DFT results

* amorphous Ga-Zn oxide (Ga:Zn = 2:1), O atom (bonded to 2 Ga and 1 Zn; 3.88 Å from the defect) at interstitial H (charge +1; as a hydroxyl; nearest metals Ga at 2.4 Å, Ga at 2.5 Å, Zn at 2.8 Å, Zn at 2.9 Å and Zn at 3.3 Å): LAK on r2SCAN geometries (remark: such values missed their lab check; a learned potential made the glass; includes a lasting rearrangement of the glass) quadrupole coupling C_Q of ¹⁷O 5.02 MHz
* amorphous InGaZnO4 quenched at 3 K/ps, O atom (bonded to 2 In and 2 Zn at 1.97 to 2.16 Å), defect-free, quenched sample 4: r2SCAN with semicore states (remark: such values missed their lab check; a learned potential made the glass) quadrupole coupling C_Q of ¹⁷O -1.46 MHz
* amorphous oxide with a metal composition of In:Ga:Zn = 10:1:1, O atom (bonded to 3 In; 3.95 Å from the defect) at interstitial H (charge +1; as a hydroxyl; nearest metals In at 2.6 Å, In at 2.7 Å, In at 2.8 Å, Ga at 3.0 Å and In at 3.2 Å): HSE06 on r2SCAN geometries (remark: such values missed their lab check; a learned potential made the glass) quadrupole coupling C_Q of ¹⁷O 6.07 MHz
* amorphous-phase Ga2O3, O atom (bonded to 3 Ga; 2.81 Å from the defect) at interstitial H (charge -1; as a hydroxyl; nearest metals Ga at 2.2 Å, Ga at 2.7 Å, Ga at 3.0 Å, Ga at 3.2 Å and Ga at 3.3 Å): HSE06 on r2SCAN geometries (remark: such values missed their lab check; a learned potential made the glass; metals trap two of the electrons, and in HSE06 such forms are almost never as stable as charge +1; includes a lasting rearrangement of the glass) quadrupole coupling C_Q of ¹⁷O 6.67 MHz
* amorphous oxide with a metal composition of In:Ga:Zn = 2:2:1, O atom (bonded to 3 In and 1 Ga; 2.87 Å from the defect) at interstitial H (charge -1; as a hydroxyl; nearest metals Ga at 2.3 Å, In at 2.7 Å, Ga at 2.9 Å, In at 2.9 Å and Ga at 2.9 Å): HSE06 on r2SCAN geometries (remark: such values missed their lab check; a learned potential made the glass; metals trap two of the electrons, and in HSE06 such forms are almost never as stable as charge +1) quadrupole coupling C_Q of ¹⁷O 2.52 MHz
* amorphous oxide with a metal composition of In:Ga:Zn = 2:1:2, O atom (bonded to 1 In, 1 Ga and 2 Zn at 1.82 to 2.17 Å), defect-free, quenched sample 1: r2SCAN with semicore states (remark: such values missed their lab check; a learned potential made the glass) quadrupole coupling C_Q of ¹⁷O -1.82 MHz
* amorphous oxide with a metal composition of In:Ga:Zn = 4:2:3, O atom (bonded to 1 Ga and 3 Zn at 1.82 to 2.46 Å), defect-free, quenched sample 5: LAK on r2SCAN geometries (remark: such values missed their lab check; a learned potential made the glass) quadrupole coupling C_Q of ¹⁷O -3.70 MHz
* amorphous oxide with a metal composition of In:Ga:Zn = 1:2:1, O atom (bonded to 2 Ga and 1 Zn; 2.53 Å from the defect) at interstitial H (charge -1; as H on metal; nearest metals In at 1.8 Å, Ga at 2.2 Å, Ga at 2.7 Å, Zn at 3.1 Å and In at 3.1 Å): HSE06 on r2SCAN geometries (remark: such values missed their lab check; a learned potential made the glass; usually not the lowest form at this charge) quadrupole coupling C_Q of ¹⁷O 5.90 MHz
* amorphous In-Ga-Zn oxide (In:Ga:Zn = 2:1:3), O atom (bonded to 1 In, 1 Ga and 1 Zn at 1.87 to 2.22 Å), defect-free, quenched sample 2: HSE06 on r2SCAN geometries (remark: such values missed their lab check; a learned potential made the glass) quadrupole coupling C_Q of ¹⁷O 4.41 MHz
* non-crystalline In-Zn oxide of metal composition In:Zn = 1:2, O atom (bonded to 2 In and 2 Zn; 3.10 Å from the defect) at interstitial H (charge -1; as a hydroxyl; nearest metals Zn at 2.4 Å, Zn at 2.5 Å, In at 2.6 Å, In at 2.6 Å and In at 2.8 Å): r2SCAN (remark: such values missed their lab check; a learned potential made the glass; it may ionize in a larger cell; metals trap two of the electrons, and in HSE06 such forms are almost never as stable as charge +1; includes a lasting rearrangement of the glass) quadrupole coupling C_Q of ¹⁷O 3.19 MHz, field-gradient asymmetry η 0.09
* amorphous oxide with a metal composition of In:Ga:Zn = 1:1:2, O atom (bonded to 1 Ga and 2 Zn at 1.80 to 1.89 Å), defect-free, quenched sample 3: r2SCAN (remark: such values missed their lab check; a learned potential made the glass) quadrupole coupling C_Q of ¹⁷O 4.83 MHz, field-gradient asymmetry η 0.53
* amorphous oxide with a metal composition of In:Ga:Zn = 3:1:1, O atom (bonded to 3 In; 3.19 Å from the defect) at interstitial H (charge -1; as H on metal; nearest metals In at 1.8 Å, In at 2.2 Å, Ga at 2.9 Å, In at 3.0 Å and Zn at 3.7 Å): HSE06 on r2SCAN geometries (remark: such values missed their lab check; a learned potential made the glass; usually not the lowest form at this charge; includes a lasting rearrangement of the glass) quadrupole coupling C_Q of ¹⁷O 5.32 MHz
* amorphous oxide with a metal composition of In:Ga:Zn = 5:1:3, O atom (bonded to 2 In, 1 Ga and 1 Zn; 2.84 Å from the defect) at interstitial H (charge +1; as a hydroxyl; nearest metals Zn at 2.2 Å, Ga at 2.5 Å, In at 2.7 Å, In at 2.7 Å and In at 2.7 Å): LAK on r2SCAN geometries (remark: such values missed their lab check; a learned potential made the glass; the structure isn't a minimum in HSE06) quadrupole coupling C_Q of ¹⁷O 2.58 MHz
* amorphous In-Ga-Zn oxide (In:Ga:Zn = 2:1:1), O atom (bonded to 4 In at 2.10 to 2.33 Å), defect-free, quenched sample 3: HSE06 on r2SCAN geometries (remark: such values missed their lab check; a learned potential made the glass) quadrupole coupling C_Q of ¹⁷O 2.52 MHz
* non-crystalline Ga-Zn oxide of metal composition Ga:Zn = 1:1, O atom (bonded to 2 Ga and 2 Zn at 1.86 to 2.22 Å), defect-free, quenched sample 2: r2SCAN (remark: such values missed their lab check; a learned potential made the glass) quadrupole coupling C_Q of ¹⁷O -3.39 MHz, field-gradient asymmetry η 0.82
* amorphous oxide with a metal composition of In:Ga:Zn = 1:1:4, O atom (bonded to 2 Ga and 1 Zn; to 1 Ga and 2 Zn without the defect; 2.17 Å from the defect) at an O vacancy holding two H (charge 0; as two H on metals; the missing O was bonded to 2 Ga and 1 Zn; nearest metals Zn at 1.9 Å, Ga at 1.9 Å, Ga at 2.1 Å, Ga at 3.0 Å and Ga at 3.1 Å): HSE06 on r2SCAN geometries (remark: such values missed their lab check; a learned potential made the glass; includes a lasting rearrangement of the glass) quadrupole coupling C_Q of ¹⁷O 4.87 MHz